DFT results

crystal  space group  functional  result
GeIrSr  P-6m2, No. 187  r²SCAN  bare Drude plasma energy 5.26 eV; minimum unscreened ħω_p over polarizations 2.27 eV; first (lowest) plasmon energy 4.59 eV; spectral width of the transmission window above the plasmon 0.00 eV; LSPR quality factor −ε′/ε″ (λ = 633 nm) 0.22; opaque-surface solar absorptance α_sol 45 %
TiCrGeC  P-3m1  r²SCAN  bare Drude plasma energy 3.33 eV; minimum unscreened ħω_p over polarizations 2.11 eV; first (lowest) plasmon energy 20.22 eV; opaque-surface solar absorptance α_sol 46 %; daylight transmittance of a 10 nm film 22 %; spectral width of the indefinite-permittivity range 0.00 eV